Calculated properties

Within r2SCAN+rVV10, LiCl·H₂O (space group Cmcm) is found to have a net spin moment of 0.00 μ_B/atom.
Tl₂CuNiCl₆ (space group P4/mmm) was studied in DFT (r2SCAN), where its density ρ equals 5.52 g/cc, its formation energy with respect to competing phases equals 43 meV/atom, its cohesive energy equals 3.04 eV/atom and its density of states at the Fermi energy equals 0.16 per eV per atom.
Within DFT (r2SCAN), rhombohedral Ni₃C is found to have a modulus of rigidity (G) of 71 GPa and a Young's modulus of elasticity of 193 GPa.
Ba2CoFeO6 (space group R-3m) was studied in r2SCAN+U, where its density ρ equals 6.32 g/cc and its formation energy with respect to competing phases equals 30 meV/atom.
Li₂SiS₃ (space group Cc) was studied in r2SCAN+rVV10, where its heat of formation equals -1.21 eV/atom.
Within DFT (r2SCAN), LiAlS₂ (space group F4̄3m) is found to have a net spin moment of 0.00 μ_B/atom.
Gd₃GaO₆ (space group Cmc2₁) was studied in hybrid DFT (HSE06), where its net spin moment equals 0.00 μ_B/atom.
Within DFT (PBE), Sc₂TiNi₉ (space group R3̄m) is found to have a calculated bandgap energy of 0.00 eV.
MgRhSi (space group P4/nmm) was studied in DFT (r2SCAN), where its volume per atom equals 16.3 A^3/atom.
TiCuGeSb (space group P4/nmm) was studied in r2SCAN+rVV10, where its net spin moment equals 0.00 μ_B/atom.
InSb-I was studied in mBJ, where its calculated mBJ band gap indirectness (E_dir − E_g) equals 0.00 eV.
Cd₂InGe₂N₅ (space group C222₁) was studied in hybrid DFT (HSE06), where its calculated bandgap energy equals 1.59 eV.
Within r2SCAN+U, NaFeF₄ (space group P2₁/c) is found to have a largest altermagnetic splitting between spin-up and spin-down bands of 0.14 eV, an average altermagnetic (AM) splitting of opposite-spin bands of 0.017 eV and an energy by which the lowest altermagnetic ordering is favored over its best non-AM competitor of -0.1 meV per magnetic atom.
chalcopyrite ZnGeAs₂ was studied in DFT (r2SCAN), where its net spin moment equals 0.00 μ_B/atom.
NaAg(NO₂)₂ (space group Cm) was studied in hybrid DFT (HSE06), where its calculated lowest direct bandgap equals 3.72 eV.
Within r2SCAN+rVV10, V₃Ni₄Sb₄ (space group I4̄2m) is found to have a heat of formation of -0.24 eV/atom.